Calculated properties

With HSEsol, we obtain for the (100) surface of Na2AgCl3 (Immm) (7.9 Å film) a conduction band minimum below the vacuum level of 2.90 eV. Calculations on the SnCuScSe₂Te (0 1 0) surface (#63) (13.4 Å film) with HSE06 (remark: doubtful: it includes the strain energy of another functional's geometry) yield an E_surf of 0.14 J m⁻². With MS1, we obtain for a neutral Ti vacancy (site 1 of 2) in Pt₁₂CrTi₃ (#123) (32-atom cell) a density of states within about 0.4 eV of the Fermi energy of 0.679 states/eV per atom, a spin polarisation of the electronic states near the Fermi level of 23.43 %, a total magnetization of the cell of 6.579 Bohr magnetons and a largest single-site spin moment (m_max) of 3.314 Bohr magnetons. Calculations on the TiTe₄ (1 1 0) surface (#124) (18.2 Å film) with r2SCAN yield a computed Eg of 0.00 eV. With WC, we obtain for a (0 0 1) slab of thallium(I) triiodide (TlI₃) (#62) (14.4 Å film) a computed Eg of 1.69 eV. Calculations on a neutral O vacancy in tetragonal zirconium oxysulfide (#129) (24-atom cell) with HSE06 yield a computed maximum gap around the Fermi energy of 1.657 eV and a computed gap between the highest occupied and lowest unoccupied levels of 1.657 eV. Calculations on Ir substituting for Co (next to 9 Co and 3 Ni) in Co4Pd2Ni (R3m) (6.25% Ir) with r2SCAN yield a density of states within about 0.4 eV of the Fermi energy of 0.941 states/eV per atom, a spin polarisation of the electronic states near the Fermi level of -66.99 %, a total magnetization of the cell of 34.52 Bohr magnetons and a largest single-site spin moment (m_max) of 2.041 Bohr magnetons. Calculations on the (010) surface of Al2O3 (P21/c) (18.0 Å film) with rVV10 yield a conduction band minimum below the vacuum level of 4.29 eV. In the lab, Al2O3 (amorphous) shows an electron affinity of 3 eV. Calculations on the (10-10) surface of Ti3Co2Al3 (P-62m) (17.4 Å film) with WC yield a WF of 3.66 eV. Calculations on the La₄CaTe₅ (1 1 0) surface (#139) (12.7 Å film) with PBEsol yield a density of states within about 0.2 eV of the Fermi energy of 0.636 states/eV per atom. With r2SCAN, we obtain for a (1 1 1) slab of cesium hexabromouranate(IV) (Cs₂UBr₆) (#225) (12.7 Å film) (remark: doubtful) a density of states within about 0.2 eV of the Fermi energy of 0.542 states/eV per atom and a spin polarisation of the electronic states near the Fermi level of 100 %. Calculations on a neutral Pd vacancy in AlPd₄Mg₃ (#139) (32-atom cell, from the pure elements) with PBEsol yield a defect formation enthalpy ΔHf of 1.71 eV.